DFT results

1. MnO (space group C2/m): GGA-PBE average Mn-site bond length (first coordination sphere) 2.072 Å